Computed values

At the transition-state theory on rev-vdW-DF2//r²SCAN+rVV10 level, the reaction MoO2Cl2 → MoO2Cl* + Cl* at a full inhibitor layer of aniline (bound by aniline → C6H6N* + ½ H2; 1.9 per nm²), less one molecule per cell, on bare Ru(0001) surface (at a gas pressure of 10 Pa, in a 1.57 nm² simulation cell) (remark: not checked against measurements; an upper limit; with estimated vibrations) shows a log10 of the site-normalized net reaction rate in s⁻¹ at 250 °C, with competing channels neglected of 4.2, a log10 of the site-normalized net reaction rate in s⁻¹ at 400 °C, with competing channels neglected of 4.2 and a log10 of the site-normalized net reaction rate in s⁻¹ at 550 °C, with competing channels neglected of 4.1.
At the transition-state theory on optB88-vdW//r²SCAN+rVV10 level, the reaction MoO2Cl2 → MoO2Cl* + Cl* at a full inhibitor layer of butylphosphonic acid (bound by BuPO3H2 + OH* → PC4H10O3* + H2O; 3.3 per nm²) on amorphous HfO2 with 6.7×10¹⁴ OH/cm² (at a gas pressure of 10 Pa, in a 1.19 nm² simulation cell) (remark: not checked against measurements; an unconfirmed saddle; one patch of a glass that a learned potential made; the product can fall back, so it assumes a further step that takes 1 s; with estimated vibrations) shows a log10 of the site-normalized net reaction rate in s⁻¹ at 250 °C, with competing channels neglected of -7.0, a log10 of the site-normalized net reaction rate in s⁻¹ at 400 °C, with competing channels neglected of -8.5 and a log10 of the site-normalized net reaction rate in s⁻¹ at 550 °C, with competing channels neglected of -9.4.
At the transition-state theory on r²SCAN+rVV10 level, the reaction [C5HF6O2]* + Ru(tmm)(CO)3 → [C5HF6O2]Ru(tmm)(CO)2* + CO (Ru(tmm)(CO)3 = tricarbonyl(trimethylenemethane)ruthenium) at a full inhibitor layer of hexafluoroacetylacetone (enol) (bound by Hhfac + NH2* → C5HO2F6* + NH3; 1.7 per nm²), less one molecule per cell, on a-Si3N4 with an areal density of 4.3 per nm² for NH2 and 4.3 per nm² for NH (at a gas pressure of 10 Pa, in a 1.16 nm² simulation cell) (remark: not checked against measurements; its edge-sharing tetrahedra may be unusually reactive; one patch of a glass that a learned potential made; the slab has a lower form; with estimated vibrations) shows a log10 of the site-normalized net reaction rate in s⁻¹ at 150 °C, with competing channels neglected of -15.6, a log10 of the site-normalized net reaction rate in s⁻¹ at 250 °C, with competing channels neglected of -12.8 and a log10 of the site-normalized net reaction rate in s⁻¹ at 350 °C, with competing channels neglected of -10.8.
According to transition-state theory on r²SCAN+rVV10, the reaction Ru(tmm)(CO)3 → Ru(tmm)(CO)2* + CO (Ru(tmm)(CO)3 = tricarbonyl(trimethylenemethane)ruthenium) at a full inhibitor layer of 1,3-dimethylimidazol-2-ylidene (bound by IMe + H* → C5H9N2*; 0.7 per nm²) on methylated a-SiO2 (SiOCH model) with 2.8 Si-CH3 and 1.4 OH per nm² (at a gas pressure of 10 Pa, in a 1.45 nm² simulation cell) (remark: not checked against measurements; an unconfirmed saddle; one patch of a glass that a learned potential made; the slab may have a lower form; with estimated vibrations) has a log10 of the site-normalized net reaction rate in s⁻¹ at 150 °C, with competing channels neglected of -14.8, a log10 of the site-normalized net reaction rate in s⁻¹ at 250 °C, with competing channels neglected of -12.1 and a log10 of the site-normalized net reaction rate in s⁻¹ at 350 °C, with competing channels neglected of -10.2.
At the transition-state theory on rev-vdW-DF2//r²SCAN+rVV10 level, the reaction [C2H3O2]* + MoCp2H2 → H* + [C2H3O2]MoH(C5H5)2* (MoCp2H2 = bis(cyclopentadienyl)dihydridomolybdenum) at a full inhibitor layer of acetic acid (bound by AcOH + OH* → C2H3O2* + H2O; 5.4 per nm²), less one molecule per cell, on amorphous Al2O3 with 7.2×10¹⁴ OH/cm² (at a gas pressure of 10 Pa, in a 1.11 nm² simulation cell) (remark: not checked against measurements; from a constrained structure, not a true saddle; one patch of a glass that a learned potential made; the product can fall back, so it assumes a further step that takes 1 s; the reference layer relaxed to a lower form; the slab has a lower form; with estimated vibrations) shows a log10 of the site-normalized net reaction rate in s⁻¹ at 150 °C, with competing channels neglected of -28.6, a log10 of the site-normalized net reaction rate in s⁻¹ at 250 °C, with competing channels neglected of -25.8 and a log10 of the site-normalized net reaction rate in s⁻¹ at 350 °C, with competing channels neglected of -23.9.
At the transition-state theory on optB88-vdW//r²SCAN+rVV10 level, the reaction [C5H4N]* + Ru(EtCp)2 → EtCp* + [C5H4N]Ru(EtCp)* (Ru(EtCp)2 = bis(ethylcyclopentadienyl)ruthenium) at a full inhibitor layer of pyridine (bound by pyridine → C5H4N* + ½ H2; 4.7 per nm²), less one molecule per cell, on bare W(110) surface (at a gas pressure of 10 Pa, in a 1.48 nm² simulation cell) (remark: not checked against measurements; from a constrained structure, not a true saddle; the final products' energy is unknown; with estimated vibrations) shows a log10 of the site-normalized net reaction rate in s⁻¹ at 150 °C, with competing channels neglected of -32.2, a log10 of the site-normalized net reaction rate in s⁻¹ at 250 °C, with competing channels neglected of -26.4 and a log10 of the site-normalized net reaction rate in s⁻¹ at 350 °C, with competing channels neglected of -22.4.